formula  system  theory  remark  result
gaseous MoSF  name: fluorosulfidomolybdenum  B2GP-PLYP-D3(BJ)//ωB97X-D3(BJ)  not checked against measurements; a ground state's spin is unsure  adiabatic electron affinity 1.61 eV
gaseous SiH3I  name: iodosilane  PBE0-D3(BJ)//ωB97X-D3(BJ)  not checked against measurements  adiabatic electron affinity 0.44 eV; anion vertical detachment energy 2.03 eV